Simulation summary

[DFT-PBEsol] ordered In0.5Al0.5Zn (P4/mmm) (remark: without LO-TO splitting): top zone-centre optical mode = 228 cm-1